First-principles data

According to PBEsol, M'-YTaO4 in P2/c (+2% uniaxial strain along [010], other dimensions held) (remark: doubtful: the k-points may have missed a band edge, or a crossing of bands) has a me* of 1.86 mₑ.
At the PBE level, Zn4SnSiO8 in F-43m, cubic shows a me* of 0.23 mₑ.
At the PBE level, Mg3BiH3 in Pm-3m, cubic shows a me* of 0.20 mₑ.
According to r2SCAN+D3(BJ), ZrPtS4 in P2/m (-0.75% biaxial strain in the (100) plane) has a me* of 0.44 mₑ.
At the PBE level, Mg4Zn3O7 in Imm2 shows a me* of 0.27 mₑ.
At the r2SCAN level, Sc2S2Se in I-4m2 shows a me* of 0.29 mₑ.
When unstrained CuI (F-43m) is measured, the electron mass is 0.33 m_e. At the PBE+D3(BJ) level, copper iodide in P3m1, trigonal (+2% biaxial strain in the (0001) plane) shows a me* of 0.21 mₑ.
At the PBE level, Ga2AlN3 in P3m1 (+1.5% uniaxial strain along [11-20]) shows a me* of 0.21 mₑ.
At the LDA level, InAlO3 in Cm, monoclinic shows a me* of 0.26 mₑ.
According to PBE+D3(BJ), Al2SeS in R3m, rhombohedral (-1.2% biaxial strain in the (0001) plane) has a me* of 0.50 mₑ.
Experimentally, KI (Fm-3m) has an electron mass of 0.536 m_e (polaron mass, cyclotron resonance). At the LDA level, KI in Fm-3m shows a me* of 0.30 mₑ.
At the PBEsol level, Ge4SSe2Te in Pm (+2% biaxial strain in the (001) plane) shows a me* of 0.22 mₑ.
According to WC, CdAlS2Cl in P2/m, monoclinic has a me* of 0.24 mₑ.
At the PBEsol level, cesium strontium chloride in Cmcm, orthorhombic (-0.75% biaxial strain in the (100) plane) (remark: doubtful) shows a me* of 0.42 mₑ.
At the PBE level, PbZrS3 in P4mm, tetragonal (remark: doubtful) shows a me* of 0.46 mₑ.
According to LDA, Sn4S5Se3 in P3m1, trigonal (+2% biaxial strain in the (0001) plane) (remark: doubtful: the gap is so narrow that the bands may be inverted) has a me* of 0.31 mₑ.
According to PBE, H2TaNbO6 in R32, rhombohedral has a me* of 0.55 mₑ.
According to PBE+D3(BJ), ZnSnO3 in R32 has a me* of 0.16 mₑ.
At the PBE level, YGa2N3 in P3m1, trigonal shows a me* of 0.16 mₑ.
According to PBE, LaBiAl2O6 in R32 (+1.5% biaxial strain in the (0001) plane, other dimensions held) has a me* of 0.34 mₑ.
Experiment gives GaSe (phase not stated) an electron mass of 0.17 m_e (in the basal plane, direct-gap conduction band minimum). According to r2SCAN+D3(BJ), 3R-gallium(II) selenide has a me* of 0.14 mₑ.
At the GFN1-xTB (tight binding) level, GeTi3O8 in R3m, rhombohedral (+3.6% biaxial strain in the (0001) plane) (remark: doubtful) shows a me* of 2.34 mₑ.
According to GLLB-SC, SnGeS2 in Pmn21, orthorhombic (remark: doubtful) has a me* of 0.29 mₑ.
At the GLLB-SC level, Na2PdC2 in P-3m1, trigonal shows a me* of 0.31 mₑ.